Calculated properties

formula	space group	system	functional	remark	magnetic moment [μB per atom]
ramsdellite MnO₂	-	-	HSEsol	not the ground state	1.00
Au	-	slab model of the (001) surface, around 10 angstroms thick, outermost gold swapped out for iron	RPBE	-	1.25
FeSb(11-20) surface	P6₃/mmc, No. 194	4.0-Å-thick slab	GGA-PBE	-	0.95
AlCo	-	slab model of the (001) surface, ≈12-Å-thick layer, indices in the ordered crystal's lattice basis	RPBE	-	0.23